First-principles data

r²SCAN run on Co3 Cr2 Ir3 (Fmmm) (remark: doubtful) finished: net magnetization = 0.11 μB per atom
r²SCAN run on Cr3 Hf2 N6 Nb1 (P3m1) finished: net magnetization = 0.66 μB per atom
GGA-PBEsol run on Au8 Fe1 (I4/mmm) finished: net magnetization = 0.34 μB per atom
GAM run on Al2 Co1 Ni1 (Fm-3m) finished: net magnetization = 0.22 μB per atom
GGA-PBEsol run on Cu1 La2 N3 (Immm), +1.2% isotropic strain within the (100) plane finished: net magnetization = 0.04 μB per atom
HSE06 run on Ba1 La1 Mn1 O6 Ru1 (I-4) finished: net magnetization = 0.60 μB per atom
rev-vdW-DF2 run on Ag1 P2 S6 V1 (P2/c) finished: net magnetization = 0.18 μB per atom
PBEsol+SOC run on Co1 Mn2 Sc3 (P4/mmm) finished: net magnetization = 0.69 μB per atom
HSE06 run on Fe3Co2Ni7 (C2), +1% biaxial strain in the (001) plane finished: net magnetization = 1.55 μB per atom
WC run on Ge2 U1 (Cmmm) finished: net magnetization = 0.53 μB per atom; vs experimental value: saturation moment per atom 0.5 μB
HSE06 run on Co1 Ni2 Si2 (I4/mmm), in the unit cell of WNi2Si2 finished: net magnetization = 0.28 μB per atom
GGA-PBEsol run on BaCrF6 (Fm-3m), spins 120° spiral finished: net magnetization = 0.00 μB per atom
mBJ run on Co1 Cu2 I4 (Fmm2) finished: net magnetization = 0.00 μB per atom
GGA-PBEsol run on Ca1 Co1 O6 Ru1 (P-31m) finished: net magnetization = 0.20 μB per atom
HSE06 run on Co1 Fe7 (Fm-3m) finished: net magnetization = 2.91 μB per atom
r²SCAN run on Co5 Ir1 Ti6 (Immm), -1% [010] uniaxial strain finished: net magnetization = 0.45 μB per atom